Simulation summary

| Compound | Symmetry | Theory | Remark | Energy relative to the composition-weighted average of SnSi₃ and CSi₃ in their Cm forms [meV/atom] |
|---|---|---|---|---|
| monoclinic SnCSi₆ | Cm, monoclinic | PBEsol | doubtful: the cell and its end members may not have kept one structure | 157.2 |